Calculated properties

## Ni(111) with adsorbed CH$_3$NCH$_2$
rev-vdW-DF2 results
nearest-neighbour C_ads–Ni_surf distance: 1.94 angstrom
nearest-neighbour N_ads–Ni_surf distance: 1.92 angstrom
intra-adsorbate C–H bond length: 1.10 angstrom
maximum C–N bond distance in the adsorbate: 1.47 angstrom

## hexafluoroacetylacetone (enol) adsorbed on bare NiSi(010), in the setting Pnma, whose b is the shortest axis, coverage 0.89 per nm², intact
r2SCAN+rVV10 results
remark: the thin slab distorts; the surface is metastable, as it has a lower form
shortest interfacial C-Ni bond, adsorbate C to substrate Ni: 2.01 angstrom
shortest interfacial C-Si bond, adsorbate C to substrate Si: 2.08 angstrom
shortest interfacial O-Si bond, adsorbate O to substrate Si: 1.77 angstrom
largest-magnitude change in C-O bond length on adsorption (signed): 0.194 angstrom
largest Δd(C-C) on adsorption: 0.139 angstrom
largest-magnitude change in O-H bond length on adsorption (signed): 0.026 angstrom

## CH$_2$ on the bare NiAl(110) surface, not dissociated, surface concentration 1.08E14 cm-2
rev-vdW-DF2 results
shortest interfacial C-Ni bond, adsorbate C to substrate Ni: 1.98 angstrom

## cyclo[CH(SiCl3)CHCHCHCH] adsorbed on Ni-terminated δ-Ni2Si(100) (axes b < a < c)
rev-vdW-DF2 results
nearest-neighbour C_ads–Ni_surf distance: 2.08 angstrom
intra-adsorbate Cl–Si bond length: 2.05 angstrom
intra-adsorbate Si–C bond length: 1.88 angstrom
longest intra-adsorbate C-C bond length: 1.52 angstrom